Computed values

Zn2Ti3O8 in R-3m was studied in DFT (r2SCAN), where its nearest-neighbour bond length d(Ti–O) equals 1.93 angstrom and its nearest-neighbour bond length d(Zn–O) equals 1.94 angstrom. Within DFT (r2SCAN), La2Ir4GeP3 in P-4m2 is found to have a nearest-neighbour bond length d(Ir–P) of 2.36 angstrom, a nearest-neighbour bond length d(Ir–Ge) of 2.43 angstrom and a nearest-neighbour bond length d(La–P) of 3.19 angstrom. Within DFT (r2SCAN), the Mo-Cr compound MoCr7 in R-3m is found to have a distance between nearest chromium atoms of 2.56 angstrom and a nearest-neighbour bond length d(Mo–Cr) of 2.59 angstrom. CsCuSc2S4 in Cmcm was studied in DFT (r2SCAN), where its nearest-neighbour bond length d(Cu–S) equals 2.27 angstrom, its nearest-neighbour bond length d(Sc–S) equals 2.56 angstrom and its nearest-neighbour bond length d(Cs–S) equals 3.23 angstrom.